Hf2TiCrN4 [No. 119], (100) slab, 8.8 Å film by WC (remark: doubtful: it includes the strain energy of another functional's geometry) => specific surface energy 1.52 J m⁻²
Mn3Co [No. 139], (100) slab, 8.7 Å film by PBEsol (remark: doubtful) => specific surface energy 3.33 J m⁻²
MgPt5Zn4 [No. 123], (110) slab, 8.1 Å film by r2SCAN => specific surface energy 1.74 J m⁻²
SrZn2F6 [C2/m], (010) surface, 4.0 Å film by PBEsol => specific surface energy 0.39 J m⁻²
CaMg3Cu3 [P63/m], (0001) surface, 8.4 Å film by SevenNet-0 (machine-learned potential) => specific surface energy 0.57 J m⁻²
RuPd2NiGe2 [No. 137], (001) slab, 12.7 Å film by PET-OMat-S (machine-learned potential) => specific surface energy 1.08 J m⁻²
ScGe2 [No. 63], (001) slab, 7.6 Å film by HSE06 (remark: doubtful: it includes the strain energy of another functional's geometry) => specific surface energy 1.18 J m⁻²
Ru3RhPt2 [No. 156], (11-20) slab, 6.8 Å film by HSE06 (remark: doubtful: it includes the strain energy of another functional's geometry) => specific surface energy 2.89 J m⁻²
Fe3Ir8 [No. 12], (100) slab, 8.1 Å film by PBEsol+SOC => specific surface energy 3.32 J m⁻²
Cu2CdGeSe4 [No. 31], (110) slab, 10.4 Å film by SOGGA (remark: doubtful: it includes the strain energy of another functional's geometry) => specific surface energy 0.25 J m⁻²
Pd2AuCu2 [C2/m], (001) surface, 4.3 Å film by r2SCAN => specific surface energy 1.78 J m⁻²
Ni7Ge2Si [No. 139], (100) slab, 7.2 Å film by PET-OMat-S (machine-learned potential) => specific surface energy 1.38 J m⁻²
WPt5 [Cmmm], (010) surface, 5.9 Å film by HSE06 (remark: doubtful: it includes the strain energy of another functional's geometry) => specific surface energy 1.78 J m⁻²
Pt2Cu3 [No. 84], (001) slab, 7.6 Å film by r2SCAN+SOC => specific surface energy 1.93 J m⁻²
RbKS [Pnma], (110) surface, 10.6 Å film by HSE06 => specific surface energy 0.30 J m⁻²
Ca2Zn3Ge [No. 26], (110) slab, 7.6 Å film by PET-OMat-S (machine-learned potential) => specific surface energy 0.90 J m⁻²
MgSn4Te5 [No. 166], (11-20) slab, 4.4 Å film by PBEsol => specific surface energy 0.23 J m⁻²
YTlSeTe [No. 187], (11-20) slab, 8.4 Å film by PET-OMAD-S (machine-learned potential) => specific surface energy 0.50 J m⁻²
Ti5NbCo4 [No. 123], (110) slab, 8.3 Å film by PET-OMat-S (machine-learned potential) => specific surface energy 1.72 J m⁻²
Y2Sc3GaN6 [C2/m], (100) surface, 6.9 Å film by HISS (remark: doubtful: it includes the strain energy of another functional's geometry) => specific surface energy 0.92 J m⁻²
Ti3CuZn2 [No. 123], (110) slab, 5.9 Å film by PBEsol => specific surface energy 1.91 J m⁻²
Y4SeS2 [No. 166], (11-20) slab, 7.7 Å film by r2SCAN => specific surface energy 1.10 J m⁻²
ScPd6Sn2 [No. 189], (10-10) slab, 6.5 Å film by r2SCAN => specific surface energy 1.19 J m⁻²
TiNb2Ru3 [No. 123], (101) slab, 11.6 Å film by PBEsol => specific surface energy 2.73 J m⁻²